Computed values

Ru(C2H5)Cp adsorbed on Ru(0001) by rev-vdW-DF2 => shortest ruthenium-ruthenium bond from adsorbate to surface 2.49 Å, shortest adsorbate-to-substrate C–Ru bond distance 2.27 Å, shortest adsorbate-to-substrate H–Ru bond distance 1.78 Å, longest Ru–C bond in the adsorbed species 2.32 Å, length of the C–H bond in the adsorbed state 1.25 Å, longest intra-adsorbate C-C bond length 1.53 Å